Task: estimate the r2SCAN result for HfTe (I4_1md) (+4.5% shear strain between [110] and [001]).
Answer: E_strained − E_unstrained 7.204 meV/atom and shear stress σs 2.311 GPa

Task: estimate the PET-OMAD-S (machine-learned potential) result for AuMgSe4Zn2 (I-42m) (+1.2% biaxial strain in the (001) plane).
Answer: E_strained − E_unstrained 0.799 meV/atom and average in-plane stress (σxx + σyy)/2 (tensile > 0) 0.448 GPa

Q: What does r2SCAN+rVV10 give for Bi4SeTe5 (R-3m) (+1.6% uniaxial strain along [1-100], other dimensions held)?
A: The E_strained − E_unstrained is 1.943 meV/atom and the uniaxial stress (tension positive) is 1.134 GPa.

Q: What does LDA give for Mg2ZnCdSe4 (Cm) (+2% biaxial strain in the (010) plane)?
A: The E_strained − E_unstrained is 5.774 meV/atom and the average in-plane stress (σxx + σyy)/2 (tensile > 0) is 1.808 GPa.

Task: estimate the PBEsol result for zinc-blende magnesium telluride (+2.4% uniaxial strain along [110]).
Answer: E_strained − E_unstrained 1.795 meV/atom and uniaxial stress (tension positive) 0.757 GPa

Q: What does LDA give for ottemannite Sn2S3 (Pnma) (-1% biaxial strain in the (001) plane)?
A: The E_strained − E_unstrained is 1.105 meV/atom and the average in-plane stress (σxx + σyy)/2 (tensile > 0) is -0.830 GPa.

Q: What does TM give for AlNbO4 (Cmmm) (+1% biaxial strain in the (100) plane)?
A: The E_strained − E_unstrained is 3.495 meV/atom and the average in-plane stress (σxx + σyy)/2 (tensile > 0) is 5.764 GPa.

Task: estimate the PET-OMAD-S+D3(BJ) (machine-learned potential) result for CaCl2-type platinic oxide (-3% uniaxial strain along [001]).
Answer: E_strained − E_unstrained 10.19 meV/atom and uniaxial stress (tension positive) -10.42 GPa

Task: estimate the LDA result for CdCs2S2 (Ibam) (+1.6% biaxial strain in the (010) plane).
Answer: E_strained − E_unstrained 2.438 meV/atom and average in-plane stress (σxx + σyy)/2 (tensile > 0) 0.738 GPa

Task: estimate the PBEsol result for O6SbScSr2 (I4/m) (+1.6% biaxial strain in the (110) plane, other dimensions held).
Answer: E_strained − E_unstrained 7.615 meV/atom and average in-plane stress (σxx + σyy)/2 (tensile > 0) 5.663 GPa

Task: estimate the PET-MAD-S 1.6+D3(BJ) (machine-learned potential) result for Br5FrK4 (Immm) (+3.6% uniaxial strain along [010]).
Answer: E_strained − E_unstrained 4.926 meV/atom and uniaxial stress (tension positive) 1.032 GPa

Task: estimate the rigid-ion Morse (force field) result for beta-dialuminium titanium pentaoxide (Cmcm) (-1.2% uniaxial strain along [010]) (remark: doubtful: it relaxed to a cell whose proportions differ from the given one's by over 8%).
Answer: E_strained − E_unstrained 1.065 meV/atom and uniaxial stress (tension positive) -2.816 GPa